Calculated properties

[RPBE] Sb_4/F-TiN(111) (full F layer on the next N sites), most stable structure located, not reacted with the substrate (remark: the same calculation in r2SCAN+rVV10 missed its lab check; rests on an intact structure that is metastable against reacting with the surface; an idealized termination): binding energy per atom relative to isolated adatoms (positive = bound) = 2.13 eV, detachment energy of one atom to an isolated adatom = 3.58 eV
[r²SCAN+rVV10] Mo_6 on OH-covered monoclinic HfO₂(1̄11) (terminal OH: 2.3 nm⁻², bridging OH: 2.3 nm⁻²), most stable structure located, not reacted with the substrate (remark: this method missed its lab check; the intact adatom is only metastable; rests on an intact structure that is metastable against reacting with the surface): binding energy per atom relative to isolated adatoms (positive = bound) = 2.23 eV, detachment energy of one atom to an isolated adatom = 3.05 eV
[rev-vdW-DF2] a 5-atom Fe cluster on bare MgO(100), lowest form found, unreacted with the surface (remark: the same calculation in r2SCAN+rVV10 missed its lab check): binding energy per atom relative to isolated adatoms (positive = bound) = 1.53 eV, E/atom above the bulk metal = 2.06 eV, Eb = (E_slab + n E_atom − E_cluster/slab)/n = 2.97 eV, fragmentation energy into adsorbed clusters of 3 and 2 atoms = 3.05 eV
[RPBE] W_5 cluster on bare TiSi₂(001) with the C54 (Strukturbericht) structure, most stable structure located, not reacted with the substrate (remark: the same calculation in r2SCAN+rVV10 missed its lab check; rests on an intact structure that is metastable against reacting with the surface; the thin slab distorts; the surface is metastable, as it has a lower form): binding energy per atom relative to isolated adatoms (positive = bound) = 1.33 eV, detachment energy of one atom to an isolated adatom = 1.57 eV, E/atom above the bulk metal = 1.57 eV, Eb = (E_slab + n E_atom − E_cluster/slab)/n = 6.09 eV, fragmentation energy into adsorbed clusters of 3 and 2 atoms = 2.38 eV
[HSE06+D3(BJ)//r²SCAN+rVV10] cluster of 2 iridium atoms on the (0001) face of α-Al₂O₃ fluorinated with 15.3 bridging fluorine atoms per square nanometer, most stable structure located, not reacted with the substrate (remark: the same calculation in r2SCAN+rVV10 missed its lab check): binding energy per atom relative to isolated adatoms (positive = bound) = 1.63 eV, detachment energy of one atom to an isolated adatom = 3.26 eV, Eb = (E_slab + n E_atom − E_cluster/slab)/n = 1.98 eV
[RPBE] 5-atom niobium cluster on the (111) surface of aluminum, most stable structure located, not reacted with the substrate (remark: the same calculation in r2SCAN+rVV10 missed its lab check; rests on an intact structure that is metastable against reacting with the surface): binding energy per atom relative to isolated adatoms (positive = bound) = 1.46 eV, detachment energy of one atom to an isolated adatom = 1.69 eV, E/atom above the bulk metal = 1.33 eV, Eb = (E_slab + n E_atom − E_cluster/slab)/n = 5.05 eV
[r²SCAN+rVV10] a 2-atom Sb cluster on bare rutile TiO2(110), lowest form found, unreacted with the surface (remark: this method missed its lab check; depends on the slab's thickness): binding energy per atom relative to isolated adatoms (positive = bound) = 0.67 eV, detachment energy of one atom to an isolated adatom = 1.34 eV, Eb = (E_slab + n E_atom − E_cluster/slab)/n = 1.98 eV
[rev-vdW-DF2] a 2-atom Bi cluster on bare Ge(100), with buckled dimers (p(2×2)), lowest form found, unreacted with the surface (remark: the same calculation in r2SCAN+rVV10 missed its lab check; may include a change of the surface itself): binding energy per atom relative to isolated adatoms (positive = bound) = 0.55 eV, detachment energy of one atom to an isolated adatom = 1.11 eV
[rev-vdW-DF2] Mg_5 on single-layer MoSe₂, most stable structure located, not reacted with the substrate (remark: the same calculation in r2SCAN+rVV10 missed its lab check): binding energy per atom relative to isolated adatoms (positive = bound) = 0.31 eV, E/atom above the bulk metal = 0.70 eV, Eb = (E_slab + n E_atom − E_cluster/slab)/n = 0.67 eV, fragmentation energy into adsorbed clusters of 3 and 2 atoms = 0.57 eV
[PBEsol] Nb_5/1T-HfS₂ (monolayer), most stable structure located, not reacted with the substrate (remark: the same calculation in r2SCAN+rVV10 missed its lab check): binding energy per atom relative to isolated adatoms (positive = bound) = 0.26 eV, E/atom above the bulk metal = 1.66 eV
[PBEsol] adsorbed zinc cluster of 3 atoms on clean RuO₂(110), most stable structure located, not reacted with the substrate (remark: the same calculation in r2SCAN+rVV10 missed its lab check; a much lower form may have been missed; the slab's magnetism may be an artefact; the heaped form may be barely stable, or a saddle): binding energy per atom relative to isolated adatoms (positive = bound) = 0.46 eV, detachment energy of one atom to an isolated adatom = 0.20 eV, E/atom above the bulk metal = -0.08 eV, Eb = (E_slab + n E_atom − E_cluster/slab)/n = 1.66 eV
[rev-vdW-DF2] cluster of 2 Co atoms on Si(111) with each top Si atom bonded to one CH₃, most stable structure located, not reacted with the substrate (remark: the same calculation in r2SCAN+rVV10 missed its lab check; may include a change of the surface itself; an atom lies within the surface; the lowest form lies wholly beneath the top layer; includes the cost of raising sunken adatoms to the surface; a much lower form may have been missed; the flat form isn't level): binding energy per atom relative to isolated adatoms (positive = bound) = 0.23 eV, detachment energy of one atom to an isolated adatom = 0.46 eV